According to PBEsol+DMFT, rhombohedral Ti$_4$MnSe$_8$ (R$\bar{3}$m) has a largest long-lived d-shell local moment in the paramagnetic state of 4.280 μ_B and a maximum instantaneous local moment of a d shell of 4.345 μ_B.